Calculated properties

1. bare Si(100), with buckled dimers (p(2×2)), one impact of a neutral 50 eV Xe atom, incident along the normal, on a line that passes 1.79 Å from Si at the top and 0.84 Å from Si 1.4 Å below the top, slab at 0 K: r²SCAN molecular dynamics (remark: one trajectory, not a mean) maximum depth d_max of Xe below the topmost host atom (negative above it) 5.56 Å, distance of closest approach between the projectile and any Si atom 1.98 Å, peak recoil kinetic energy of any single Si atom in the slab 9.09 eV